Task: estimate the r2SCAN + spin-orbit coupling result for holes in cubic LaInF6 (space group Fm-3m, No. 225).
Answer: Seebeck coefficient α for a doping density of 1e+18/cm³ at 600 K 799 μV K⁻¹, Seebeck coefficient α for a doping density of 1e+19/cm³ at 600 K 601 μV K⁻¹, Seebeck coefficient α for a doping density of 1e+20/cm³ at 600 K 403 μV K⁻¹ and Seebeck coefficient α for a doping density of 1e+21/cm³ at 600 K 209 μV K⁻¹

Q: What does r2SCAN + spin-orbit coupling give for holes in Cs2AgTaS4 (space group Fddd)?
A: The Seebeck coefficient α for a doping density of 1e+18/cm³ at 600 K is 754 μV K⁻¹, the Seebeck coefficient α for a doping density of 1e+19/cm³ at 600 K is 556 μV K⁻¹, the Seebeck coefficient α for a doping density of 1e+20/cm³ at 600 K is 358 μV K⁻¹ and the Seebeck coefficient α for a doping density of 1e+21/cm³ at 600 K is 162 μV K⁻¹.